Computed values

At the HSE06 hybrid DFT level, V_O near the HfO2/Ge(001) interface (0.2 Å into the amorphous HfO2 from interface 2, the lower (001) face of Ge against HfO2, at a site bonded to 2 Ge + 1 Hf) (remark: one site in one model; one charge is only metastable; this method missed its lab check; includes rebonding) shows a vertical charge transition level above the Ge VBM (charge -2 → -1) of 0.07 eV, a relaxation energy after the vertical transition from charge -2 to -1 of 0.73 eV and a ΔQ (-1/-2) of 24.6 amu^½ Å.